First-principles data

monoclinic Ga2TeSSe (space group No. 9) by vdW-DF3-opt2 (remark: doubtful: the cell and its end members may not have kept one structure) -> mixing enthalpy with respect to I41md Ga$_2$S$_2$Se and I41md Ga$_2$Te$_2$Se -11.11 meV/atom